Compound & System & Functional & Remark & Result \\
\hline
Al$_2$O$_3$ (amorphous, bare surface) & tricarbonyl(trimethylenemethane)ruthenium adsorbed on a full inhibitor layer of (dimethylamino)trimethylsilane (bound by SiMe3(NMe2) → SiC4H12N* + CH3*; 0.9 per nm²), surface cell area 1.11 nm² & transition-state theory on rev-vdW-DF2//r2SCAN+rVV10 & not checked against measurements; one patch of a glass that a learned potential made; with estimated vibrations & Arrhenius E$_a$ for molecular desorption at 250 °C 0.68 eV; 150 °C rate constant for desorption as the intact molecule, as log10(k/s⁻¹) 9.4; 250 °C rate constant for desorption as the intact molecule, as log10(k/s⁻¹) 11.0; 350 °C rate constant for desorption as the intact molecule, as log10(k/s⁻¹) 12.0 \\
Pt(111) (clean surface) & MoCl5 adsorbed on a full inhibitor layer of pyridine (bound by pyridine → C5H4N* + ½ H2; 4.2 per nm²), less one molecule per cell,, surface cell area 1.67 nm² & transition-state theory on rev-vdW-DF2//r2SCAN+rVV10 & not checked against measurements; the inhibitors move aside, over an unknown barrier; with estimated vibrations & Arrhenius E$_a$ for molecular desorption at 400 °C 1.52 eV; 250 °C rate constant for desorption as the intact molecule, as log10(k/s⁻¹) 3.5; 400 °C rate constant for desorption as the intact molecule, as log10(k/s⁻¹) 6.8; 550 °C rate constant for desorption as the intact molecule, as log10(k/s⁻¹) 8.8 \\
theta-TaN(0001), NH-terminated, with NH filling all sites of the next N layer & bis(ethylcyclopentadienyl)ruthenium adsorbed, surface cell area 0.89 nm² & transition-state theory on r2SCAN+rVV10 & not checked against measurements; a structure isn't fully relaxed; crowded by its periodic images & Arrhenius E$_a$ for molecular desorption at 250 °C 0.95 eV; log10 of the prefactor of molecular desorption in s⁻¹ at 250 °C 17.6; 150 °C rate constant for desorption as the intact molecule, as log10(k/s⁻¹) 6.2; 250 °C rate constant for desorption as the intact molecule, as log10(k/s⁻¹) 8.4; 350 °C rate constant for desorption as the intact molecule, as log10(k/s⁻¹) 9.9; 450 °C rate constant for desorption as the intact molecule, as log10(k/s⁻¹) 10.9 \\
TiN (100), bare & tricarbonyl(trimethylenemethane)ruthenium adsorbed on a full inhibitor layer of 1,2-ethanedithiol (bound by ethanedithiol → C2H5S2* + ½ H2; 3.4 per nm²), less one molecule per cell,, surface cell area 1.78 nm² & transition-state theory on r2SCAN+rVV10 & not checked against measurements; the reference layer relaxed to a lower form; with estimated vibrations & Arrhenius E$_a$ for molecular desorption at 250 °C 0.91 eV; log10 of the prefactor of molecular desorption in s⁻¹ at 250 °C 19.3; 150 °C rate constant for desorption as the intact molecule, as log10(k/s⁻¹) 8.5; 250 °C rate constant for desorption as the intact molecule, as log10(k/s⁻¹) 10.6; 350 °C rate constant for desorption as the intact molecule, as log10(k/s⁻¹) 12.0 \\
amorphous WO$_3$ with a surface OH density of 4.1 per nm², a proxy for native tungsten oxide, with the product of O-H* + MoOCl$_4$ → O-MoOCl$_3$* + HCl in place & H2 adsorbed, surface cell area 1.46 nm² & transition-state theory on HSE06-D3(BJ)//r2SCAN+rVV10 & not checked against measurements; one patch of a glass that a learned potential made; the precursor's own reaction is doubtful; the reference surface relaxed to a lower form & Arrhenius E$_a$ for molecular desorption at 250 °C 0.04 eV; 150 °C rate constant for desorption as the intact molecule, as log10(k/s⁻¹) 12.4; 250 °C rate constant for desorption as the intact molecule, as log10(k/s⁻¹) 12.5; 350 °C rate constant for desorption as the intact molecule, as log10(k/s⁻¹) 12.6; 450 °C rate constant for desorption as the intact molecule, as log10(k/s⁻¹) 12.6 \\
bare Ir(111) & HfCl4 adsorbed on a full inhibitor layer of aniline (bound by aniline → aniline*; 1.3 per nm²), less one molecule per cell,, 1.59 nm² cell & transition-state theory on optB88-vdW//r2SCAN+rVV10 & not checked against measurements; a better pose may have been missed; with estimated vibrations & Arrhenius E$_a$ for molecular desorption at 250 °C 1.97 eV; 150 °C rate constant for desorption as the intact molecule, as log10(k/s⁻¹) -6.2; 250 °C rate constant for desorption as the intact molecule, as log10(k/s⁻¹) -1.7; 350 °C rate constant for desorption as the intact molecule, as log10(k/s⁻¹) 1.4 \\
W(110) (clean surface) & H2O adsorbed on a full inhibitor layer of methanethiol (bound by MeSH → CH3S* + ½ H2; 8.1 per nm²), surface cell area 1.48 nm² & transition-state theory on r2SCAN+rVV10 & this method missed its lab check on layers' densities and losses & Arrhenius E$_a$ for molecular desorption at 250 °C 0.23 eV; log10 of the prefactor of molecular desorption in s⁻¹ at 250 °C 15.1; 150 °C rate constant for desorption as the intact molecule, as log10(k/s⁻¹) 12.4; 250 °C rate constant for desorption as the intact molecule, as log10(k/s⁻¹) 12.9 \\
non-crystalline HfO$_2$ with 6.7 surface OH groups per square nanometer & (cyclopentadienyl)trimethoxohafnium adsorbed on a full inhibitor layer of aniline (bound by aniline + OH* → C6H6N* + H2O; 4.2 per nm²), less one molecule per cell,, surface cell area 1.19 nm² & transition-state theory on r2SCAN+rVV10 & not checked against measurements; it binds more strongly between the inhibitors; one patch of a glass that a learned potential made; rates may be too high at low temperature; with estimated vibrations & Arrhenius E$_a$ for molecular desorption at 250 °C 0.87 eV; log10 of the prefactor of molecular desorption in s⁻¹ at 250 °C 18.3; 150 °C rate constant for desorption as the intact molecule, as log10(k/s⁻¹) 7.9; 250 °C rate constant for desorption as the intact molecule, as log10(k/s⁻¹) 9.9; 350 °C rate constant for desorption as the intact molecule, as log10(k/s⁻¹) 11.3 \\
Ru(0001), with a quarter layer of O in hcp hollows (2×2) & MoCl5 adsorbed, 1.01 nm² cell & transition-state theory on rev-vdW-DF2//r2SCAN+rVV10 & not checked against measurements & Arrhenius E$_a$ for molecular desorption at 250 °C 3.47 eV; 150 °C rate constant for desorption as the intact molecule, as log10(k/s⁻¹) -22.9; 250 °C rate constant for desorption as the intact molecule, as log10(k/s⁻¹) -14.9; 350 °C rate constant for desorption as the intact molecule, as log10(k/s⁻¹) -9.6; 450 °C rate constant for desorption as the intact molecule, as log10(k/s⁻¹) -5.8 \\
bare Cu(111) & HfCl4 adsorbed on a full inhibitor layer of 1-hexene (bound by BuCHCH2 → C6H11* + ½ H2; 2.7 per nm²), 1.48 nm² cell & transition-state theory on rev-vdW-DF2//r2SCAN+rVV10 & not checked against measurements; with estimated vibrations & Arrhenius E$_a$ for molecular desorption at 250 °C 0.40 eV; 150 °C rate constant for desorption as the intact molecule, as log10(k/s⁻¹) 11.6; 250 °C rate constant for desorption as the intact molecule, as log10(k/s⁻¹) 12.6 \\
Ge(100)-(2×1), with one H on each dimer atom & Si2H6 adsorbed, 1.28 nm² cell & transition-state theory on r2SCAN+rVV10 & not checked against measurements & Arrhenius E$_a$ for molecular desorption at 250 °C 0.26 eV; log10 of the prefactor of molecular desorption in s⁻¹ at 250 °C 15.5; 150 °C rate constant for desorption as the intact molecule, as log10(k/s⁻¹) 12.4; 250 °C rate constant for desorption as the intact molecule, as log10(k/s⁻¹) 13.0 \\
amorphous SiO2 with 4.1 OH per nm² & bis(1-dimethylamino-2-propoxo)copper adsorbed on a full inhibitor layer of (dimethylamino)trimethylsilane (bound by SiMe3(NMe2) + H* → SiC3H9* + C2H7N; 2.8 per nm²), less one molecule per cell,, 1.45 nm² cell & transition-state theory on HSE06-D3(BJ)//r2SCAN+rVV10 & not checked against measurements; one patch of a glass that a learned potential made; the slab has a lower form; with estimated vibrations & Arrhenius E$_a$ for molecular desorption at 250 °C 1.01 eV; 150 °C rate constant for desorption as the intact molecule, as log10(k/s⁻¹) 7.0; 250 °C rate constant for desorption as the intact molecule, as log10(k/s⁻¹) 9.3; 350 °C rate constant for desorption as the intact molecule, as log10(k/s⁻¹) 10.8 \\
bare CoSi2(111), ending in a Si-Co-Si trilayer & MoO2Cl2 adsorbed on a full inhibitor layer of aniline (bound by aniline → C6H6N* + H*; 3.6 per nm²), less one molecule per cell,, 1.10 nm² cell & transition-state theory on r2SCAN+rVV10 & not checked against measurements; with estimated vibrations & Arrhenius E$_a$ for molecular desorption at 400 °C 2.84 eV; log10 of the prefactor of molecular desorption in s⁻¹ at 400 °C 19.3; 250 °C rate constant for desorption as the intact molecule, as log10(k/s⁻¹) -8.1; 400 °C rate constant for desorption as the intact molecule, as log10(k/s⁻¹) -2.0; 550 °C rate constant for desorption as the intact molecule, as log10(k/s⁻¹) 1.9 \\
Mo(110) (clean surface) & MoOF4 adsorbed on a full inhibitor layer of acetic acid (bound by AcOH → C2H3O* + O* + ½ H2; 3.9 per nm²), surface cell area 1.54 nm² & transition-state theory on r2SCAN+rVV10 & not checked against measurements; with estimated vibrations & Arrhenius E$_a$ for molecular desorption at 400 °C 1.87 eV; 250 °C rate constant for desorption as the intact molecule, as log10(k/s⁻¹) -0.8; 400 °C rate constant for desorption as the intact molecule, as log10(k/s⁻¹) 3.2; 550 °C rate constant for desorption as the intact molecule, as log10(k/s⁻¹) 5.7 \\
bare Ta(110) & MoF6 adsorbed, 1.23 nm² cell & transition-state theory on rev-vdW-DF2//r2SCAN+rVV10 & this method missed its lab check on desorption; the adsorbed molecule has a nearly broken bond & Arrhenius E$_a$ for molecular desorption at 250 °C 3.06 eV; 150 °C rate constant for desorption as the intact molecule, as log10(k/s⁻¹) -21.0; 250 °C rate constant for desorption as the intact molecule, as log10(k/s⁻¹) -14.0; 350 °C rate constant for desorption as the intact molecule, as log10(k/s⁻¹) -9.3; 450 °C rate constant for desorption as the intact molecule, as log10(k/s⁻¹) -5.9 \\
amorphous MoO$_3$ with 4.1 OH/nm² (model of the native oxide on Mo) & MoO2Cl2 adsorbed on a full inhibitor layer of bis(dimethylamino)dimethylsilane (bound by SiMe2(NMe2)2 + H* → SiC4H12N* + C2H7N; 2.0 per nm²), surface cell area 1.46 nm² & transition-state theory on optB88-vdW//r2SCAN+rVV10 & not checked against measurements; one patch of a glass that a learned potential made; with estimated vibrations & Arrhenius E$_a$ for molecular desorption at 400 °C 0.72 eV; 250 °C rate constant for desorption as the intact molecule, as log10(k/s⁻¹) 11.1; 400 °C rate constant for desorption as the intact molecule, as log10(k/s⁻¹) 12.7 \\
Co(0001) (clean surface) & tricarbonyl(1,3-cyclohexadiene)ruthenium adsorbed, surface cell area 0.84 nm² & transition-state theory on r2SCAN+rVV10 & - & Arrhenius E$_a$ for molecular desorption at 250 °C 2.81 eV; log10 of the prefactor of molecular desorption in s⁻¹ at 250 °C 20.4; 150 °C rate constant for desorption as the intact molecule, as log10(k/s⁻¹) -13.1; 250 °C rate constant for desorption as the intact molecule, as log10(k/s⁻¹) -6.7; 350 °C rate constant for desorption as the intact molecule, as log10(k/s⁻¹) -2.3; 450 °C rate constant for desorption as the intact molecule, as log10(k/s⁻¹) 0.8 \\
non-crystalline Ta$_2$O$_5$ with 4.7 surface OH groups per square nanometer & H2O adsorbed on a full inhibitor layer of ethanol (bound by EtOH + OH* → C2H5O* + H2O; 4.7 per nm²), surface cell area 1.27 nm² & transition-state theory on ωB97M-V//r2SCAN+rVV10 & r2SCAN+rVV10 missed its lab check on layers' densities and losses; one patch of a glass that a learned potential made; the slab has a lower form & Arrhenius E$_a$ for molecular desorption at 250 °C 0.55 eV; 150 °C rate constant for desorption as the intact molecule, as log10(k/s⁻¹) 9.8; 250 °C rate constant for desorption as the intact molecule, as log10(k/s⁻¹) 11.1; 350 °C rate constant for desorption as the intact molecule, as log10(k/s⁻¹) 11.9; 450 °C rate constant for desorption as the intact molecule, as log10(k/s⁻¹) 12.5 \\
native cobalt oxide, modelled as wurtzite CoO(0001) with 5.7 bridging OH/nm² & MoO2Cl2 adsorbed on a full inhibitor layer of butylphosphonic acid (bound by BuPO3H2 → PC4H10O3* + H*; 2.8 per nm²), surface cell area 1.40 nm² & transition-state theory on r2SCAN+rVV10 & not checked against measurements; with estimated vibrations & Arrhenius E$_a$ for molecular desorption at 400 °C 1.15 eV; log10 of the prefactor of molecular desorption in s⁻¹ at 400 °C 19.0; 250 °C rate constant for desorption as the intact molecule, as log10(k/s⁻¹) 7.9; 400 °C rate constant for desorption as the intact molecule, as log10(k/s⁻¹) 10.4; 550 °C rate constant for desorption as the intact molecule, as log10(k/s⁻¹) 12.0 \\
disordered RuO2 layer on Ru(0001), with 3.8 OH per nm² (a model of ruthenium's native oxide) & bis(ethylcyclopentadienyl)ruthenium adsorbed on a full inhibitor layer of pyridine (bound by pyridine → pyridine*; 1.9 per nm²), 1.57 nm² cell & transition-state theory on r2SCAN+rVV10 & not checked against measurements; one patch of a glass that a learned potential made; the reference layer relaxed to a lower form; with estimated vibrations & Arrhenius E$_a$ for molecular desorption at 250 °C 1.05 eV; log10 of the prefactor of molecular desorption in s⁻¹ at 250 °C 18.2; 150 °C rate constant for desorption as the intact molecule, as log10(k/s⁻¹) 5.7; 250 °C rate constant for desorption as the intact molecule, as log10(k/s⁻¹) 8.1; 350 °C rate constant for desorption as the intact molecule, as log10(k/s⁻¹) 9.7 \\
Rh(111) (clean surface) & MoCl5 adsorbed on a full inhibitor layer of butanethiol (bound by BuSH → C4H9S* + ½ H2; 7.0 per nm²), surface cell area 0.99 nm² & transition-state theory on r2SCAN+rVV10 & not checked against measurements; r2SCAN+rVV10's magnetism here may be an artefact; the adsorbed precursor is ionized, so this holds only at about one per cell; with estimated vibrations & Arrhenius E$_a$ for molecular desorption at 400 °C 0.99 eV; log10 of the prefactor of molecular desorption in s⁻¹ at 400 °C 16.8; 250 °C rate constant for desorption as the intact molecule, as log10(k/s⁻¹) 7.3; 400 °C rate constant for desorption as the intact molecule, as log10(k/s⁻¹) 9.4; 550 °C rate constant for desorption as the intact molecule, as log10(k/s⁻¹) 10.8 \\
hydroxylated hexagonal La$_2$O$_3$(0001) (10.0 OH/nm²) & tricarbonyl(trimethylenemethane)ruthenium adsorbed on a full inhibitor layer of aniline (bound by aniline + OH* → C6H6N* + H2O; 3.3 per nm²), less one molecule per cell,, surface cell area 1.20 nm² & transition-state theory on ωB97M-V//r2SCAN+rVV10 & not checked against measurements; the slab has a lower form; the surface has many forms, and lower ones may exist; with estimated vibrations & Arrhenius E$_a$ for molecular desorption at 250 °C 0.81 eV; 150 °C rate constant for desorption as the intact molecule, as log10(k/s⁻¹) 7.9; 250 °C rate constant for desorption as the intact molecule, as log10(k/s⁻¹) 9.8; 350 °C rate constant for desorption as the intact molecule, as log10(k/s⁻¹) 11.0 \\